{"compound": "elementary step Si₂H₆* → SiH₃SiH₂* + H* on CoSi(100) (Co/Si termination, Cl precoverage 8.5 nm⁻²)", "system": "1.17 nm² cell", "method": "harmonic transition-state theory on rev-vdW-DF2", "remark": "this method missed its lab check on clean surfaces' barriers; the layer rearranges into a higher form than its reference, and a lower one may exist", "log10 of the reactive sticking coefficient at 300 °C, neglecting site blocking by the layer": -11.1}
{"compound": "amorphous In-Ga oxide (In:Ga = 1:1)", "system": "Ga atom (bonded to 5 O; 2.42 Å from the defect) at interstitial H (charge -1; as a hydroxyl; nearest metals In at 2.4 Å, Ga at 2.4 Å, Ga at 2.5 Å, Ga at 2.8 Å and Ga at 3.1 Å)", "method": "r2SCAN", "remark": "such values missed their lab check; a learned potential made the glass; it may ionize in a larger cell; metals trap two of the electrons, and in HSE06 such forms are almost never as stable as charge +1", "nuclear quadrupole coupling constant C_Q of ⁷¹Ga [MHz]": 13.8, "EFG asymmetry parameter η": 0.34}
{"compound": "wurtzite-structure Al₀.₆₇Sc₀.₃₃N with 16.7% of its cation sites occupied by Y", "system": "(0001) film at +1% biaxial strain, one quasi-random Al24Sc16Y8N48 cell, uniform polarization reversal through the layered hexagonal structure", "method": "r2SCAN+rVV10", "V‡ per cation site [Å3]": 23.53, "axial ratio c/a of the saddle-point configuration": 1.337, "calculated VBM–CBM gap (at the transition state) [eV]": 1.34}
{"compound": "unsupported 6-cation-layer (111) slab cleaved from ferroelectric o-ZrO₂ (Pca21)", "system": "polar axis c, with 1 × (OH⁻ added on the positive face and H⁺ added on the negative face), doped with 1 Si for Zr per 46 Å² cell, dopants in the outermost cation layer at the polarization's positive face", "method": "one-shot HSE06 on r2SCAN+rVV10 orbitals and geometries", "remark": "the same calculation in r2SCAN+rVV10 missed its lab check", "silicon segregation energy ΔE_seg (zero at the film center, negative = more stable) [eV per Si]": -1.455}
{"compound": "ZrB₂", "space_group": "P6/mmm, hexagonal", "system": "Ag_B", "method": "optB86b-vdW on r2SCAN geometries", "remark": "not checked against measurements; may not be converged with the cell's size", "Ag impurity formation energy, referenced to bulk Ag and bulk B [eV]": 5.49}
{"compound": "vapor-phase ligand metathesis of BBr₃ with TiCl₄ giving BBr₂Cl and TiBrCl₃", "method": "ωB97M-V//ωB97X-D3(BJ)", "remark": "not checked against measurements", "H(TS) − ΣH(isolated starting reactants) at 298 K for step 2 of 2 on the singlet path [kJ/mol]": 25.0}
{"compound": "wurtzite GaN", "system": "Al_Ga–Zn_Ga center, net spin 1 μB at charge 0 and 0 μB at charge -1", "method": "DD-r2SCAN", "acceptor ionization energy (0/-) [eV]": 0.59, "(0/-) level's depth below the conduction band minimum [eV]": 3.10}
{"compound": "magnesium at the [11̄0] tilt Σ11 (332) symmetric coincidence-site-lattice grain boundary in FCC Al", "system": "one solute atom per 1.12 nm²", "method": "r2SCAN", "remark": "only its sign was checked against measurements", "Rice-Wang change in cleavage work per impurity atom (negative when embrittling), impurity at its minimum-energy site on either cleaved surface [eV]": -0.27, "work of separation with solute minus that without, per area (solute at the most stable site of either fracture surface) [J m-2]": -0.04}
{"compound": "epitaxial Al₀.₂₅Ga₀.₇₅As on GaAs(001) with no misfit strain relaxation", "system": "As atom (bonded to 1 Al at 2.43 Å and 3 Ga at 2.45 to 2.46 Å; 4.0 Å from the defect's centre; 4.9 Å into the Al0.25Ga0.75As from the interface) at Ga on As's site (charge 0; spin moment 2 μB; 4.9 Å into the Al0.25Ga0.75As from the interface) in a stack", "method": "r2SCAN ΔSCF on HSE06 geometries", "remark": "atoms' shifts narrowly missed their lab check; one small model of the interface; the alloy is an ordered stand-in; the mean of any spin-split line", "change in the same atom's As 3d binding energy on introducing the defect [eV]": -0.17}
{"compound": "ordered Hf₀.₅Zr₀.₅O₂", "space_group": "Pc, monoclinic", "system": "Ga_Hf–Hᵢ center, an ordered alloy, in its lowest form at each charge", "method": "HSE06", "remark": "not checked against measurements", "E_f(strained) − E_f(unstrained) for q = -2 at EF = E_VBM, hydrostatic ΔV/V0 = -1.5% [meV]": 62, "E_f(strained) − E_f(unstrained) for q = -2 at EF = E_VBM, hydrostatic ΔV/V0 = +1.5% [meV]": -63, "formation energy at -2% (001) biaxial strain relative to the unstrained crystal, charge state -2, Fermi level at the valence band maximum [meV]": 20, "formation energy at +2% (001) biaxial strain relative to the unstrained crystal, charge state -2, Fermi level at the valence band maximum [meV]": -146, "ΔE^f (q = -2, EF = Ev, σ ∥ [100], ε = -1%) [meV]": -38, "ΔE^f (q = -2, EF = Ev, σ ∥ [100], ε = +1%) [meV]": 22}
{"compound": "GaAs", "space_group": "F4̄3m, cubic", "system": "interstitial Zn atom at the As-type core of a perfect 60-degree dislocation, Burgers vector 1/2⟨110⟩, line along ⟨110⟩, glide plane (111), core structure: glide set, with a 5/7 ring and a single period, one defect per 16.0 Å of line", "method": "HSE06 on r2SCAN geometries", "remark": "not checked against measurements", "thermodynamically stable defect charge state at the core, midgap Fermi level [e]": 0.00, "equilibrium charge state q in the bulk for EF = E_VBM + Eg/2 [e]": 2, "Fermi level above the bulk VBM at which the defect at the core changes between charge states +2 and 0 [eV]": 0.53, "charge transition level ε(+2/0) in the bulk, relative to the VBM [eV]": 0.78}
{"compound": "AlMe2(OiPr) adsorbed on fluorinated rutile SnO2(110), with 4.7 terminal F and 4.7 bridging F per nm²", "system": "coverage 0.78 per nm², intact", "method": "r2SCAN+rVV10", "remark": "the gap nearly closes, so it's sensitive to the cell and method; at best metastable, as a reacted form is lower in r2SCAN+rVV10", "Bader net charge on the adsorbed molecule or its fragments [e]": 0.49, "vacuum energy level shift on adsorption [eV]": -1.35}